DFT results

[r2SCAN meta-GGA] V_O near the a-Y₂O₃/a-SiO₂ interface, d = 3.7 Å from interface 1 into a-Y₂O₃, local coordination 3 × Y (remark: one site in one model; a lower structure may be missing; the same calculation in HSE06 missed its lab check): transition level above valence band of amorphous Y2O3 (+2/+1) = 3.03 eV